crystal  symmetry  case  functional  remark  result
amorphous Al2O3 between W(110) electrodes with 6.2 more O per nm²  -  W atom (bonded to 2 O at 2.03 to 2.17 Å and 8 W at 2.62 to 3.20 Å; 4.6 Å from the defect's centre; in the electrode's outer plane) at Cl on O's site (1.8 Å into the amorphous Al2O3 from the electrode's outer plane) in a stack  r²SCAN ΔSCF  atoms' shifts narrowly missed their lab check; one small model of the interface; the stack has a lower, rebuilt form; includes a wider rearrangement of the stack; atoms move off their sites  core-level W 4f binding-energy shift (relative to the same atom without the defect) -0.56 eV
2H-tungsten(IV) selenide  -  P_Se–V_Se pair, 2H polytype, at the measured lattice, charge -1, atom: W with 1 P at 2.42 Å and 4 Se at 2.51 to 2.53 Å, 2.4 Å from the defect  HSE06 ΔSCF on r²SCAN geometries  such values missed their lab check, which had only other elements  core-level W 4f binding-energy shift (relative to the perfect crystal) -0.56 eV
amorphous HfO2/monolayer WSe2 stack  -  W atom (bonded to 5 Se at 2.49 to 2.53 Å and 2 W at 3.09 to 3.11 Å; 2.5 Å from the defect's centre; 3.1 Å into the monolayer WSe2 from the interface) at a Se vacancy (charge 0; 1.6 Å into the monolayer WSe2 from the interface) in a stack  PBEsol ΔSCF on HSE06+D3(BJ) geometries  atoms' shifts narrowly missed their lab check; one small model of the interface  core-level W 4f binding-energy shift (relative to the mean line inside the monolayer WSe2 without the defect) 0.07 eV; initial-state part of the W 4f shift (relative to the mean line inside the monolayer WSe2 without the defect) 0.13 eV; final-state (screening) part of the W 4f shift (relative to the mean line inside the monolayer WSe2 without the defect) -0.06 eV
monoclinic InGaZnO4 (indium gallium zinc oxide)  P2/m, monoclinic  W_In–Zn_Ga pair, Ga and Zn ordered in rows, charge +2, on the In site with 6 O at 2.15 to 2.21 Å, atom: W with 6 O at 1.84 to 2.07 Å, part of the defect  r²SCAN ΔSCF  such values missed their lab check, which had only other elements; less sure, as charge may have moved towards the hole  core-level W 4f binding-energy shift (relative to W on Ga's site at charge +3) -0.73 eV; final-state (screening) part of the W 4f shift (relative to W on Ga's site at charge +3) -0.19 eV
W(001)/o-Hf0.5Zr0.5O2/W(001) capacitor with an excess of 6.0 O/nm²  -  W atom (bonded to 1 H at 1.86 Å, 2 O at 2.16 to 2.17 Å and 6 W at 2.66 to 3.41 Å; bonded to the added H; in the electrode's outer plane that the polarization points towards) at interstitial H (0.4 Å outside the electrode's outer plane that the polarization points towards) in a stack  r²SCAN ΔSCF  atoms' shifts narrowly missed their lab check; one small model of the interface; the stack has a lower, rebuilt form  core-level W 4f binding-energy shift (relative to the same atom without the defect) -0.04 eV
2H-WS2  P63/mmc  C on S's site next to a vacancy of S, 2H polytype, at the measured lattice, charge 0, atom: W with 1 C at 1.97 Å and 4 S at 2.37 to 2.39 Å, 2.0 Å from the defect  HSE06 ΔSCF on r²SCAN geometries  such values missed their lab check, which had only other elements  core-level W 4f binding-energy shift (relative to the perfect crystal) -0.13 eV
4H-SiC  P63mc  W on Si's site, 4H polytype, charge +2, on the Si site with 4 C at 1.88 to 1.89 Å, atom: W with 4 C at 1.96 Å, part of the defect  PBEsol ΔSCF on r²SCAN geometries  such values missed their lab check, which had only other elements  core-level W 4f binding-energy shift (relative to interstitial W at charge 0) 3.70 eV